Simulation summary

| formula | symmetry | functional | remark | net moment [μB per atom] |
|---|---|---|---|---|
| GaAlBi2 | R3m | HSE06+D3 | - | 0.00 |
| Y₄P₃ (yttrium phosphide) | R-3m | r2SCAN meta-GGA | - | 0.00 |
| CsAsCl4 | P21/c | r2SCAN meta-GGA | - | 0.00 |
| CaRhP | Pnma | r²SCAN+rVV10 | - | 0.00 |
| Sr₅Cr₅O₁₄ (strontium chromium oxide) | Cm | r²SCAN+U | - | 0.00 |
| La₂Ir₃Ge₅ (lanthanum iridium germanide) | Ibam | r2SCAN meta-GGA | - | 0.00 |
| Mn2Au5 | C2/m | r2SCAN meta-GGA | - | 0.00 |
| NdCo₂AsN | Cmcm | r2SCAN meta-GGA | 4f moments left out | 0.00 |